DFT results

Compound	Symmetry	System	Method	Result
tetragonal TiPd₄Zn₃ intermetallic	I4/mmm	(114)-oriented surface	RPBE	adsorption energy of C by RPBE 3.281 eV; adsorption energy of CH3 by RPBE 0.64 eV; adsorption energy of C less that of CH3 by RPBE 2.64 eV
Ti3SiO	Cmcm	(130) surface	RPBE	adsorption energy of C by RPBE 1.75 eV
Mn₃ZnN antiperovskite	-	(100)-oriented surface, slab: large	RPBE	adsorption energy of C by RPBE 1.78 eV; adsorption energy of O by RPBE -0.38 eV; adsorption energy of C less that of O by RPBE 2.16 eV
orthorhombic MnCo₄Ga₃ intermetallic	Fmm2	(001)-oriented surface, slab: large	RPBE	adsorption energy of C by RPBE 1.689 eV; adsorption energy of CH3 by RPBE 0.67 eV; adsorption energy of C less that of CH3 by RPBE 1.02 eV